Zn2CuP2O8 (P-1, no. 2), (001) surface, 12.3 Å film by DFT-HSE06 => CBM depth below vacuum 4.86 eV
KTlSe3 (potassium thallium selenide) (Cmc21, no. 36), (110) surface, 18.0 Å film by DFT-r2SCAN => CBM depth below vacuum 4.01 eV
ordered Cd0.5Hg0.5Te (P3m1, no. 156), (11-20) surface, 11.5 Å film by DFT-PBEsol => CBM depth below vacuum 4.18 eV
AlSiP3 (Pnma, no. 62), (001) surface, 6.1 Å film by DFT-r2SCAN => CBM depth below vacuum 3.91 eV
CaMg2S3 (Immm), (010) surface, 5.4 Å film by DFT-r2SCAN => CBM depth below vacuum 1.71 eV
BaTiV2O8 (barium titanium vanadium oxide) (P-3m1, no. 164), (10-10) surface, 14.3 Å film by DFT-PBEsol => CBM depth below vacuum 5.56 eV
KBiSe2 (R3m), (11-20) surface, 4.2 Å film by PBEsol+D3(BJ) => CBM depth below vacuum 2.37 eV
KGaSe2 (potassium gallium selenide) (C2/c, no. 15), (001) surface, 5.4 Å film by DFT-PBEsol => CBM depth below vacuum 2.70 eV
CsS3 (P-1), (010) surface, 9.1 Å film by rMS-RPBEl => CBM depth below vacuum 1.89 eV
FrKCl2 (francium potassium chloride) (R-3m, no. 166), (11-20) surface, 11.7 Å film by DFT-r2SCAN => CBM depth below vacuum 1.09 eV
Rb2Cd2OSe2 (C2/m), (010) surface, 6.4 Å film by DFT-r2SCAN => CBM depth below vacuum 2.71 eV
InSbSSe2, two-dimensional (2D) nanosheet by DFT-HSE06 (remark: doubtful) => CBM depth below vacuum 4.39 eV
ScSbSe2Te, two-dimensional (2D) nanosheet by DFT-HSE06 (remark: doubtful) => CBM depth below vacuum 3.61 eV
RbNa2SbO4 (I-42m), (100) surface, 5.9 Å film by MS-PBEl => CBM depth below vacuum 2.45 eV
paratellurite (TeO2), (101) surface, 12.2 Å film by TM => CBM depth below vacuum 3.46 eV
CdInSbS (R3m), (11-20) surface, 8.8 Å film by TM => CBM depth below vacuum 3.85 eV